CrB-type vanadium monoboride was studied in r²SCAN, where its mean linear thermal expansion (1000 K) equals 7.5 ppm/K and its mean linear thermal expansion (1300 K) equals 7.7 ppm/K.
double perovskite CaBa₂TeO₆ was studied in r²SCAN, where its mean linear thermal expansion (100 K) equals 6.8 ppm/K, its mean linear thermal expansion (200 K) equals 9.4 ppm/K, its mean linear thermal expansion (300 K) equals 10.6 ppm/K, its mean linear thermal expansion (400 K) equals 11.3 ppm/K, its mean linear thermal expansion (500 K) equals 11.7 ppm/K and its mean linear thermal expansion (700 K) equals 12.0 ppm/K.
cubic cobalt diselenide [#205] was studied in r²SCAN, where its mean linear thermal expansion (100 K) equals 8.2 ppm/K, its mean linear thermal expansion (200 K) equals 11.9 ppm/K, its mean linear thermal expansion (300 K) equals 12.8 ppm/K, its mean linear thermal expansion (400 K) equals 13.1 ppm/K, its mean linear thermal expansion (500 K) equals 13.2 ppm/K and its mean linear thermal expansion (700 K) equals 13.4 ppm/K.
RhYSr₃O₆ [#167] was studied in r²SCAN, where its mean linear thermal expansion (100 K) equals 6.0 ppm/K, its mean linear thermal expansion (200 K) equals 9.7 ppm/K, its mean linear thermal expansion (300 K) equals 11.2 ppm/K, its mean linear thermal expansion (400 K) equals 11.9 ppm/K, its mean linear thermal expansion (500 K) equals 12.3 ppm/K and its mean linear thermal expansion (700 K) equals 12.6 ppm/K.
Within r²SCAN, ceria (CeO2) [Fm-3m] is found to have a mean linear thermal expansion (1000 K) of 12.1 ppm/K and a mean linear thermal expansion (1300 K) of 12.2 ppm/K.
Within r²SCAN, B20 RuGe [P213] is found to have a mean linear thermal expansion (1000 K) of 7.5 ppm/K and a mean linear thermal expansion (1300 K) of 7.5 ppm/K.
MnAl6 [Cmcm] was studied in r²SCAN, where its mean linear thermal expansion (100 K) equals 7.8 ppm/K, its mean linear thermal expansion (200 K) equals 14.0 ppm/K, its mean linear thermal expansion (300 K) equals 16.1 ppm/K, its mean linear thermal expansion (400 K) equals 16.9 ppm/K, its mean linear thermal expansion (500 K) equals 17.4 ppm/K and its mean linear thermal expansion (700 K) equals 17.8 ppm/K.
Within r²SCAN, NbSr₂N₃ [#15] is found to have a mean linear thermal expansion (100 K) of 6.4 ppm/K, a mean linear thermal expansion (200 K) of 8.8 ppm/K, a mean linear thermal expansion (300 K) of 9.7 ppm/K, a mean linear thermal expansion (400 K) of 10.1 ppm/K, a mean linear thermal expansion (500 K) of 10.4 ppm/K and a mean linear thermal expansion (700 K) of 10.7 ppm/K.
Within r²SCAN, hexagonal perovskite Nb₄Ba₅O₁₅ is found to have a mean linear thermal expansion (1000 K) of 14.2 ppm/K.
Within r²SCAN, LiNbO3-type lithium metatantalate is found to have a mean linear thermal expansion (100 K) of 3.5 ppm/K, a mean linear thermal expansion (200 K) of 8.9 ppm/K, a mean linear thermal expansion (300 K) of 11.3 ppm/K, a mean linear thermal expansion (400 K) of 12.5 ppm/K, a mean linear thermal expansion (500 K) of 13.1 ppm/K and a mean linear thermal expansion (700 K) of 13.7 ppm/K. In the lab, it shows a linear thermal expansion coefficient of 4.1 10⁻⁶/K (single crystal, along c).
Within r²SCAN, Nb₄CrS₈ [#194] is found to have a mean linear thermal expansion (1000 K) of 10.3 ppm/K.
AlNb₂C MAX phase was studied in r²SCAN, where its mean linear thermal expansion (1000 K) equals 7.8 ppm/K and its mean linear thermal expansion (1300 K) equals 8.0 ppm/K.
Ru₂CaBa₃O₉ [#164] was studied in r²SCAN, where its mean linear thermal expansion (1000 K) equals 12.0 ppm/K and its mean linear thermal expansion (1300 K) equals 12.1 ppm/K.
Sn₃Zr₅B [#193] was studied in r²SCAN, where its mean linear thermal expansion (100 K) equals 5.5 ppm/K, its mean linear thermal expansion (200 K) equals 7.5 ppm/K, its mean linear thermal expansion (300 K) equals 8.0 ppm/K, its mean linear thermal expansion (400 K) equals 8.2 ppm/K, its mean linear thermal expansion (500 K) equals 8.3 ppm/K and its mean linear thermal expansion (700 K) equals 8.4 ppm/K.
Within r²SCAN, post-perovskite calcium iridate is found to have a mean linear thermal expansion (100 K) of 3.3 ppm/K, a mean linear thermal expansion (200 K) of 6.4 ppm/K, a mean linear thermal expansion (300 K) of 8.0 ppm/K, a mean linear thermal expansion (400 K) of 8.8 ppm/K, a mean linear thermal expansion (500 K) of 9.2 ppm/K and a mean linear thermal expansion (700 K) of 9.6 ppm/K.
Mo₇La₇O₃₀ [#148] was studied in r²SCAN+U, where its mean linear thermal expansion (100 K) equals 4.8 ppm/K, its mean linear thermal expansion (200 K) equals 7.2 ppm/K, its mean linear thermal expansion (300 K) equals 8.2 ppm/K, its mean linear thermal expansion (400 K) equals 8.7 ppm/K, its mean linear thermal expansion (500 K) equals 9.0 ppm/K and its mean linear thermal expansion (700 K) equals 9.2 ppm/K.